Computed values

At the DFT (PBEsol) level, Sc3InGaN5 (space group Imm2, #44) ((001) plane strained biaxially by -4.5%) shows an electron effective mass of 0.27 m_e.
According to r2SCAN meta-GGA, Rb4SiO4 (space group P-1, #2) (-3% axial strain in the [100] direction) has an E_strain of 1.844 meV per atom and a uniaxial tensile stress (negative in compression) of -0.948 GPa.
At the r2SCANh level, SnBiSe3 (space group R-3, #148) ((0001) plane strained biaxially by -0.8%) shows a theoretical energy band gap of 0.9 eV.
At the HSE06 hybrid DFT level, BeCd4S5 (space group I-4, #82) ((001) plane strained biaxially by +1.5%) shows a theoretical energy band gap of 2.5 eV.
According to DFT (PBEsol), SrZrPI (space group R3m, #160) (remark: doubtful: the average over energy may be far from the value at the Fermi level itself, and can even change the other way) has a N(E) within ~0.2 eV of EF of 0.451 states/eV per atom.
At the r2SCAN meta-GGA level, Pt2AgCu3 (space group P4/mmm, #123) shows a lattice constant a of 2.783 Å, a lattice parameter c of 10.64 Å, a ρ_calc of 13.88 g cm⁻³ and an average nearest-neighbor distance ⟨dNN⟩ of 2.631 Å.
At the HSE06 hybrid DFT level, RuAsP (space group P2/m) shows an average volume per atom of 15 Å³/atom.
At the EAM (force field) level, FeNiCu2 (space group P4mm, #99) shows a B0 of 138 GPa.
According to PET-OMat-S+D3(BJ) (machine-learned potential), SrPtBr6 (space group R-3m, #166) has a softest optical mode frequency at q = 0 (negative if unstable) of -50.10 cm^-1.
According to DFT (PBEsol), Cs2MgI4 (space group P2_1/m, #11) has a Debye temperature ΘD from the average sound velocity of 81.21 K.
According to DFT-LDA, rock-salt YN (space group Fm-3m) (+0.8% biaxial strain in the (110) plane) has an E_strain of 2.137 meV per atom and a half-trace of the in-plane stress tensor (compression negative) of 3.106 GPa.
At the r2SCAN meta-GGA level, LaZnAl2Si (space group I4mm) shows a formation energy of -0.5 eV per atom.